cubic calcium difluoride, Ca-site Bi (Bi_Ca) by HSE06 → d_min(Bi–F), q = -2 2.27 angstrom, displacement of Bi from the lattice site in charge state -2 0.74 angstrom, d_min(Bi–F), q = -3 2.39 angstrom, displacement of Bi from the lattice site in charge state -3 0.91 angstrom